Compound & Symmetry & Functional & Mean atomic volume [Å^3/atom] \\
\hline
CrSiN2 & I-42d & r²SCAN+rVV10 & 10.4 \\